Simulation summary

## the reaction 5 MoCl4(g) + 29/3 SiH3CH3(g) → Mo5Si3(s) + 20/3 SiHCl3(g) + 67/6 H2(g) + 29/3 CH3(g)
ωB97M(2) with measured sublimation enthalpies and rev-vdW-DF2's formation energy of the solid results
remark: the same calculation in ωB97M-V missed its lab check
ΔH_298K for the reaction: -0.58 eV

## hydroxylated (101) face of α-cristobalite SiO₂ with 4.9 OH nm⁻² present as single silanols, band of the Si-O stretch of O bonded to Hf and Si (mixed with the antisymmetric Hf-O stretch of O bonded to Hf and Si; the lower in wavenumber of 2 such; one mode per cell) at the reacting site after the step Hf-O-H* + SiCl4 → Hf-O-SiCl3* + HCl (earlier: HfCl4 binds at O-H and loses Cl as HCl, then H2O replaces the grafted group's Cl with OH, releasing HCl (three times)), 1.6 nm² supercell
DFT-PBEsol results
remark: not checked against measurements; another conformer than in r2SCAN+rVV10; a dipole slope is far from the other methods'; the product may have lower forms
IR intensity per cell with the field normal to the surface: 640 km/mol

## ZrSiO₄ (zirconium(IV) silicate) (space group I4₁/amd), H-H pair (Hᵢ–Hᵢ), charge 0, C2 symmetry, local vibrational mode: the highest of 2, mainly a stretch of H-H
PBEsol at r²SCAN's lattice results
mode frequency (harmonic): 4112 cm-1

## 6.0 nm⁻² HF adsorbed on β-Si₃N₄(101̄0) with 4.5 nm⁻² NH₂ and 4.5 nm⁻² NH, removal of one surface atom as NH3(g), surface unit cell of 1.32 nm²
rev-vdW-DF2//r²SCAN+rVV10 results
remark: not checked against measurements; an upper bound
removal energy at the easiest site found, with any ligands taken from the surface: 0.44 eV

## monoclinic zirconium(IV) oxide (space group P2₁/c), C-Ga pair (C_O–Ga_Zr), charge +3, on the O site with 3 Zr at 2.05 to 2.16 Å, atom: O with 1 C at 1.28 Å and 2 Zr at 2.17 to 2.43 Å, 1.3 Å from the defect
HSE06 ΔSCF on r²SCAN geometries results
remark: such values missed their lab check
O 1s XPS chemical shift vs. the equivalent site in the defect-free crystal: 3.48 eV
O 1s core-level shift with respect to the site-averaged pristine bulk value: 3.23 eV

## Si₂N₂O (disilicon dinitride oxide), recoiling O atom, sinoite structure, axes c < b < a, PKA bonded to 2 Si, 200-atom supercell, 0 K, recoil about 3° off [100] and 18° from the nearest bond direction, impact parameter 0.5 Å to the Si atom 1.6 Å ahead, single trajectory at 35.7 eV PKA energy
r²SCAN molecular dynamics results
PE at 27.63 fs, referenced to the perfect lattice: 19.38 eV
PE at 42.29 fs, referenced to the perfect lattice: 24.72 eV
PE at 62.03 fs, referenced to the perfect lattice: 27.85 eV
PE at 93.98 fs, referenced to the perfect lattice: 25.17 eV
PE at 139.11 fs, referenced to the perfect lattice: 19.07 eV
PE at 208.19 fs, referenced to the perfect lattice: 19.48 eV

## C-face 4H-SiC(0001̄) with 1 ML of H in on-top sites, surface C atom (bonded to 3 Si, and to O of the adsorbate; level with the adsorbate-free surface's top heavy atom) beside reacted O2 (turned into HO2 (with H from the slab, on C)), at a coverage of 1.02/nm²
HSE06 ΔSCF on r²SCAN+rVV10 geometries results
remark: other products may be lower
binding energy E_b of the carbon 1s level with respect to the vacuum level of the surface without adsorbates (calibrated to one measured line): 287.83 eV
binding energy offset of the carbon 1s photoemission peak from the substrate's own peak: 1.86 eV

## Mo* on Si-terminated Mo₃Si(110) with F preadsorbed at a coverage of 5.9 nm⁻², 1.35 nm² surface supercell
optB88-vdW//rev-vdW-DF2 results
remark: the same calculation in rev-vdW-DF2 missed its lab check on clean surfaces
formation energy relative to Mo(s): 1.32 eV
ΔΔE_ads vs. clean surface (positive = weaker binding): 0.13 eV